Calculated properties

Within r²SCAN, a Ge–In defect pair (Ge_Ga–In_Ga) in GaN (charge +1, atom: N with 1 Ge at 1.86 Å, 2 Ga at 1.97 to 1.98 Å and 1 In at 2.14 Å, 1.9 Å from the defect) is found to have a QTAIM atomic charge of N in the ground state of -1.60 e and a change in N Bader charge relative to the perfect crystal of 0.01 e. The band of the symmetric N-H stretch of NH2 bonded to Hf (the higher in wavenumber of 2 such; one mode per cell) at the reacting site after the step N-HfCl2(NH2)* + NH3 → N-HfCl(NH2)2* + HCl (earlier: HfCl4 binds at N-H and loses Cl as HCl, then NH3 replaces the grafted group's Cl with NH2, releasing HCl) on β-Si3N4(0001) with 6.0 NH2 and 6.0 NH per nm² (1.5 nm² cell) was studied in r2SCAN+rVV10 (remark: not checked against measurements; the product may have lower forms), where its absolute IR intensity A per cell (E-field perpendicular to the surface) equals 1.8 km/mol. Within DD-PBE0 + transition-state theory with r2SCAN prefactors, V_O defect in amorphous In-Zn oxide, In/Zn = 2/1 (N = 168 atoms, sample 5) (remark: a learned potential made the glass; not checked against measurements; corrected for the glass's own relaxation) is found to have a log10 of the diffusion pre-exponential factor D0 in cm²/s, charge state +2, 100 to 400 °C of -0.4. The reaction H(surface) + HCl(g) → Cl(surface) + H2(g) on Ge(110), with one H on each top Ge atom, after replacing 8.8 H per nm² by Cl (1.36 nm² cell) was studied in rev-vdW-DF2//r2SCAN+rVV10 (remark: r2SCAN+rVV10 missed its lab check on metals), where its mean energy of reaction for building up this coverage from zero equals -0.49 eV and its average reaction energy from 6.6 per nm² to this coverage equals -0.20 eV. oxygen vacancy in amorphous SnO2 (averaged over sites) was studied in HSE06 (relaxed in HSE06) + transition-state theory with r2SCAN prefactors (remark: a learned potential made the glass; not checked against measurements; leaves out hops that are too fast for the theory, which lowers the mean), where its base-10 logarithm of the transition-state-theory rate (per second) for the lowest-barrier vacancy hop, q = +2, 100 °C equals 2.0, its base-10 logarithm of the transition-state-theory rate (per second) for the lowest-barrier vacancy hop, q = +2, 250 °C equals 5.2 and its base-10 logarithm of the transition-state-theory rate (per second) for the lowest-barrier vacancy hop, q = +2, 400 °C equals 6.9. the reaction Pt(CH3)2(CO)2* → Pt(CH2)(CH3)(CO)2* + H* on Si-terminated PtSi(011) (axes b < a < c) precovered with 5.7 I per nm² (1.58 nm² cell) was studied in optB88-vdW//rev-vdW-DF2 (remark: the same calculation in rev-vdW-DF2 missed its lab check on clean surfaces' barriers; the surface itself rearranges; it binds differently on the clean surface), where its change in transition-state energy from the clean surface, with both energies relative to the gas equals 2.72 eV. Within B3LYP-D4/C-PCM with no outer waters, [WCl2(OH)3(H2O)]- in aqueous media (geometry: octahedral, multiplicity: 3) is found to have an O–H distance for the bond involving the most positive hydrogen atom of 0.972 angstrom, a ZPE correction of 174.6 kJ/mol and a tungsten coordination number (CN) of 6. Within binary-encounter-Bethe (BEB) theory on G0W0 levels//ωB97X-D3(BJ), gaseous AlH(OtBu) (name: (tert-butoxo)hydridoaluminium) (remark: not checked against measurements) is found to have a total electron-impact ionization cross section at 50 eV of 16.2 Å², a total electron-impact ionization cross section at 70 eV of 17.0 Å², a total electron-impact ionization cross section at 100 eV of 16.4 Å², a total electron-impact ionization cross section at 200 eV of 12.9 Å², a total electron-impact ionization cross section at 500 eV of 7.47 Å² and a total electron-impact ionization cross section at 1000 eV of 4.51 Å². A Ga atom (bonded to 4 O; 3.26 Å from the defect) at an O vacancy (charge 0; the missing O was bonded to 2 In, 1 Ga and 1 Zn; nearest metals Zn at 1.7 Å, Ga at 1.7 Å, In at 2.4 Å, In at 2.4 Å and Ga at 3.3 Å) in amorphous In-Ga-Zn-O (In:Ga:Zn = 4:1:1) was studied in r²SCAN (remark: such values missed their lab check; a learned potential made the glass), where its ⁷¹Ga QCC (C_Q) equals 16.3 MHz and its asymmetry parameter η of the electric field gradient tensor equals 0.26. Within RPBE//r2SCAN+rVV10, the reaction Mn* + Cl* + CH3OH(g) → Mn(OCH3)* + HCl(g) at a top Mn atom (originally bonded to 5 Cl) on MnCl2(10-14) (1.58 nm² cell) (remark: not checked against measurements) is found to have a reaction energy of the ligand's uptake of 0.61 eV. Within HSE06, Cd-site Ga in CdTe (remark: a further charge may be stable; this method missed its lab check) is found to have a most positive stable charge state of 1 e and a lowest stable charge state of 0.00 e. A Si atom (bonded to 3 O at 1.61 to 1.63 Å and 1 Si at 2.32 Å; bonded to the added O; 1.3 Å into the amorphous SiO2 from the interface) at a Si dangling bond (backed by two O and one Si) with added OH (charge 0; 1.6 Å into the amorphous SiO2 from the interface) in a stack of SiO2 on Si(110) was studied in HSE06 ΔSCF (remark: atoms' shifts narrowly missed their lab check; one small model of the interface; the frozen core made Si's shifts 12% too large in test molecules; includes this model's interface dipole), where its Si 2p CLS vs. the average BE inside defect-free Si equals 2.31 eV. An O atom (of a hydroxyl; neighbours In at 2.22 Å (which has 6 O), In at 2.25 Å (6 O), In at 2.27 Å (6 O); H at 0.985 Å; 0.98 Å from the defect) at interstitial H (charge +1; as a hydroxyl; nearest metals In at 2.4 Å, In at 2.7 Å, In at 2.8 Å, In at 2.9 Å and In at 3.7 Å) in a-In2O3 was studied in r2SCAN with half a core hole (remark: such values missed their lab check; a learned potential made the glass), where its O K-edge onset energy relative to that of the same atom in the defect-free cell equals 2.30 eV and its shift of the intensity-weighted mean energy of the O K-edge absorption vs. the same atom with the defect absent equals 1.37 eV. Within r2SCAN+rVV10, a lone W adatom on the Ir-alloyed Cu(111) surface, with Ir in 25% of top-layer sites (remark: not checked against measurements; a lower route may have been missed; the adatom is metastable, as it's lower once it enters or rearranges the surface; it may sink or react before it hops; the added element's arrangement is assumed) is found to have an Ed (hopping, easiest direction) of 0.468 eV and an adatom–surface atom exchange barrier, Eex of 0.808 eV. interstitial C near the interface of SiO2 on 4H-SiC(11-20) (0.7 Å into the amorphous SiO2 from interface 2, bonded to 1 C + 1 O at charge +2, bonded to 1 C + 1 O + 1 Si at charge -2) was studied in HSE06 (remark: one site in one model; this method missed its lab check), where its thermodynamic charge-state transition energy (+2/0) measured from the valence band top of 4H-SiC equals 1.03 eV, its +2/0 transition level below the CBM of 4H-SiC equals 2.10 eV, its ε(+2/0) − E_VBM, a-SiO2 equals 3.15 eV, its CTL (+2/0) depth below the a-SiO2 CBM equals 4.32 eV, its thermodynamic charge-state transition energy (0/-1) measured from the valence band top of 4H-SiC equals 3.11 eV and its 0/-1 transition level below the CBM of 4H-SiC equals 0.03 eV. Within ωB97M-V/SMD//B3LYP-D4, Ga-As bond breaking by HBr(aq) in GaAs modeled as a GaCl2(H2O)-AsH2 cluster (with 3 extra explicit solvent waters and 1 molar etchant (already assembled), an alternative to the lowest-lying pathway found, new ligand first attaches to the metal center) (remark: this method missed its lab check; the metal has fewer neighbors than in many solids, so may react far more easily than its film; the metal may hold too few waters; ωB97M-V's barriers on metals are below measured ones) is found to have a Gibbs free energy barrier at 25 °C (largest rise from the reactants or any preceding minimum) of 47.2 kJ/mol.